First-principles data

r2SCAN run on Ca13Pr2 (P-1) finished: ΔEf = 0.03 eV atom⁻¹
r²SCAN+rVV10 run on InAlSb2 (I-42d, tetragonal) finished: ΔEf = -0.22 eV atom⁻¹
HSE06 run on CdS (P63mc, hexagonal) finished: ΔEf = -0.77 eV atom⁻¹; vs experiment: CdS (hexagonal, P63mc): formation enthalpy = -161.9 kJ/mol
r2SCAN run on NiRh2Zn3 (P4/mmm, tetragonal) finished: ΔEf = -0.39 eV atom⁻¹